In the lab, Si0.5Ge0.5 (alloy, amorphous) shows an optical gap of 1.43 eV (film, hydrogenated a-Si,Ge:H, about 50 at.% Ge, magnetron sputtered, Tauc plot).
Task: estimate the HSE06 result for zinc-blende Si₀.₅Ge₀.₅.
Answer: calculated energy band gap 1.1 eV

Task: estimate the HSE12s result for Al₄GaLa₂Si in No. 38.
Answer: calculated energy band gap 0.0 eV

Q: What does HSE12s+SOC give for Br₂CaHg (112̄0) in No. 166 (film 6.2 angstroms in thickness)?
A: The calculated energy band gap is 3.4 eV.

Task: estimate the HSE06 result for Mn₅Ta₄V (101) in No. 123 (film 8.8 angstroms in thickness).
Answer: calculated energy band gap 0.0 eV